Computed values

According to r2SCAN, the (10-10) surface of CrPdAs (P-62m) (5.6 Å film) has an electronic DOS in a window of about ±0.2 eV centered on the Fermi energy of 0.517 states/eV per atom, a spin polarisation near the Fermi level of 56.22 % and a highest spin moment of any atom of 3.772 μB.

According to HSE06, the (110) surface of Y4Ag3Zn (P4/mmm) (5.0 Å film) (remark: doubtful) has an electronic DOS in a window of about ±0.2 eV centered on the Fermi energy of 0.816 states/eV per atom.

At the vdW-DF-cx level, the (11$\bar{2}$0) surface plane of MgZr$_{3}$Rh$_{4}$ (R$\bar{3}$m) (11.4 Å thin film) shows an electronic DOS in a window of about ±0.2 eV centered on the Fermi energy of 0.555 states/eV per atom.

At the r²SCAN+SOC level, MoPt$_{4}$ (I4/mmm) shows an electronic DOS in a window of about ±0.2 eV centered on the Fermi energy of 0.895 states/eV per atom.

At the r2SCAN level, the (100) surface plane of IrPd$_{3}$ (I4/mmm) (7.8 Å thin film) shows an electronic DOS in a window of about ±0.2 eV centered on the Fermi energy of 1.425 states/eV per atom.

At the HISS level, the (100) surface plane of AgAl$_{3}$ (P4/nmm) (5.7 Å thin film) shows an electronic DOS in a window of about ±0.2 eV centered on the Fermi energy of 0.233 states/eV per atom.

According to optB88-vdW, a thin (100)-oriented layer of SrCuO$_{2}$ (approx. thickness 9 Å, Zn instead of the outermost Cu) has an electronic DOS in a window of about ±0.2 eV centered on the Fermi energy of 0.270 states/eV per atom and a highest spin moment of any atom of 0.000 μB.

According to PBEsol, the (11$\bar{2}$0) surface plane of Sc$_{4}$Ru$_{2}$PdGa (R$\bar{3}$m) (6.8 Å thin film) has an electronic DOS in a window of about ±0.2 eV centered on the Fermi energy of 0.701 states/eV per atom.